Calculated properties

DFT-HSE06 run on Cs3Li2MgPSeS (Pmn2_1) finished: theoretical E_g^dir = 2.44 eV, theoretical E_g (with SOC) = 2.42 eV
DFT-r2SCAN run on RhPdIn2 (Fm-3m), (1 1 0) facet (remark: on (110), next to Rh) finished: r2SCAN E_act for H2_ads dissociation = 0.02 eV, E_TS for H2 dissociation in r2SCAN = -0.18 eV
DFT-r2SCAN run on BaRuO4 (I4_1/amd) finished: atomic volume = 19 Å³ per atom
DFT-r2SCAN run on UTaC2 (R-3m) finished: calculated density = 14.21 g/cm^3, signed distance to the hull of all other phases (positive above) = -78 meV/atom, E_coh per atom = 7.76 eV per atom, total DOS at the Fermi energy = 0.70 per eV per atom